According to r2SCAN meta-GGA, MgZr2C in P63/mmc has a d_NN(Zr–C) of 2.29 Å and a NN Mg–Mg separation of 3.33 Å.

At the r2SCAN meta-GGA level, PbHf3O8 in P2 shows a d_NN(Hf–O) of 2.03 Å and a d_NN(Pb–O) of 2.12 Å.

According to r2SCAN meta-GGA, Ca6InN5 in P63/mcm has a d_NN(In–N) of 2.05 Å and a d_NN(Ca–N) of 2.33 Å.

At the r2SCAN meta-GGA level, Y3Mg2Au3Sn in Amm2 shows a d_NN(Mg–Au) of 2.75 Å, a d_NN(Au–Sn) of 2.93 Å and a d_NN(Y–Au) of 2.99 Å.

At the r2SCAN meta-GGA level, Mg23Al30 in R-3 shows a NN Al–Al separation of 2.63 Å, a d_NN(Mg–Al) of 2.81 Å and a NN Mg–Mg separation of 3.08 Å.

According to r2SCAN meta-GGA, V3Mo3Ge2 in R32 has a d_NN(V–Mo) of 2.41 Å and a d_NN(V–Ge) of 2.66 Å.

At the r2SCAN meta-GGA level, La2Rh4Sb3As in P-4m2 shows a d_NN(Rh–As) of 2.54 Å, a d_NN(Rh–Sb) of 2.54 Å and a d_NN(La–Sb) of 3.37 Å.

At the r2SCAN meta-GGA level, SrCa2Ga2Si2 in Immm shows a d_NN(Ga–Si) of 2.46 Å, a d_NN(Ca–Si) of 3.12 Å and a d_NN(Sr–Ga) of 3.32 Å.

According to r2SCAN meta-GGA, CmB3O6 in C2/c has a d_NN(B–O) of 1.33 Å and a d_NN(Cm–O) of 2.36 Å.

At the r2SCAN meta-GGA level, La4Rh3Pd in Pmm2 shows a d_NN(Rh–Pd) of 2.90 Å and a d_NN(La–Rh) of 2.95 Å.

According to r2SCAN meta-GGA, Na2Sr2MoO6 in C2/m has a d_NN(Mo–O) of 1.93 Å, a d_NN(Na–O) of 2.31 Å and a d_NN(Sr–O) of 2.46 Å.

According to r2SCAN+rVV10, Ba5VN5 in C2/m has a d_NN(V–N) of 1.81 Å and a d_NN(Ba–N) of 2.51 Å.

According to r2SCAN meta-GGA, LiPuRuRh in F-43m has a d_NN(Li–Rh) of 2.73 Å, a d_NN(Li–Ru) of 2.73 Å and a d_NN(Pu–Ru) of 2.73 Å.

According to r2SCAN+rVV10, Cs3Bi7Se12 in Cm has a d_NN(Bi–Se) of 2.77 Å and a d_NN(Cs–Se) of 3.54 Å.

According to r2SCAN+rVV10, C15H14ClCuN3O6 in P-1 has a d_NN(H–O) of 0.99 Å, a d_NN(N–H) of 1.04 Å, a d_NN(H–C) of 1.08 Å, a d_NN(N–O) of 1.24 Å, a d_NN(C–O) of 1.26 Å and a d_NN(N–C) of 1.29 Å.

According to r2SCAN meta-GGA, CeUN2H in P4/nmm has a d_NN(U–N) of 2.09 Å and a d_NN(Ce–H) of 2.38 Å.

According to r2SCAN meta-GGA, La3Pd2Zn9 in Immm has a NN Zn–Zn separation of 2.58 Å, a d_NN(Pd–Zn) of 2.60 Å and a d_NN(La–Zn) of 3.08 Å.

According to r2SCAN meta-GGA, Gd3Mg3InGa2 in P-62m has a d_NN(Mg–Ga) of 2.82 Å, a d_NN(Mg–In) of 2.93 Å and a d_NN(Gd–Ga) of 3.16 Å.

At the r2SCAN meta-GGA level, FePt5Cu4 in P4/mmm shows a d_NN(Pt–Cu) of 2.63 Å and a d_NN(Fe–Pt) of 2.65 Å.

According to r2SCAN meta-GGA, ScPtZn3 in Pm-3m has a d_NN(Pt–Zn) of 2.60 Å, a NN Zn–Zn separation of 2.72 Å and a d_NN(Sc–Zn) of 2.82 Å.

According to r2SCAN meta-GGA, Ti2FeNi9 in P4/mmm has a d_NN(Fe–Ni) of 2.48 Å, a NN Ni–Ni separation of 2.48 Å and a d_NN(Ti–Ni) of 2.51 Å.

At the r2SCAN meta-GGA level, LaRuAl11 in C2/m shows a NN Al–Al separation of 2.60 Å, a d_NN(Ru–Al) of 2.60 Å and a d_NN(La–Al) of 3.28 Å.

At the r2SCAN meta-GGA level, SrAu5Si2 in Immm shows a d_NN(Au–Si) of 2.40 Å and a d_NN(Sr–Si) of 3.39 Å.

According to r2SCAN meta-GGA, LaRuB2 in Cmcm has a NN B–B separation of 1.77 Å, a d_NN(Ru–B) of 2.17 Å and a d_NN(La–B) of 2.85 Å.

At the r2SCAN+U level, Mg30NiVO32 in P4/mmm shows a d_NN(Mg–O) of 2.06 Å, a d_NN(Ni–O) of 2.11 Å and a d_NN(V–O) of 2.14 Å.

At the r2SCAN meta-GGA level, LiRh(SO4)2 in C2/m shows a d_NN(S–O) of 1.43 Å, a d_NN(Li–O) of 1.97 Å and a d_NN(Rh–O) of 2.02 Å.

At the r2SCAN+rVV10 level, K2InSn2Cl7 in Imm2 shows a d_NN(Sn–Cl) of 2.49 Å, a d_NN(K–Cl) of 3.00 Å and a d_NN(In–Cl) of 3.13 Å.

According to r2SCAN+U, HgMo(SO4)2 in R-3 has a d_NN(S–O) of 1.46 Å, a d_NN(Mo–O) of 2.12 Å and a d_NN(Hg–O) of 2.90 Å.

At the r2SCAN meta-GGA level, Zr3Cu4Ge2 in P-62m shows a d_NN(Cu–Ge) of 2.50 Å, a NN Cu–Cu separation of 2.52 Å and a d_NN(Zr–Cu) of 2.61 Å.

According to r2SCAN meta-GGA, Rh18Zn11B8 in P4/mbm has a d_NN(Rh–B) of 2.10 Å, a NN Zn–Zn separation of 2.53 Å, a d_NN(Rh–Zn) of 2.57 Å and a d_NN(Zn–B) of 2.58 Å.

At the r2SCAN meta-GGA level, Co3Cu2Al8 in Cmmm shows a d_NN(Co–Al) of 2.40 Å and a d_NN(Cu–Al) of 2.44 Å.

At the r2SCAN meta-GGA level, YCo3ZnB in P6/mmm shows a d_NN(Co–B) of 2.03 Å, a d_NN(Co–Zn) of 2.49 Å, a d_NN(Y–Co) of 2.90 Å and a d_NN(Y–Zn) of 2.93 Å.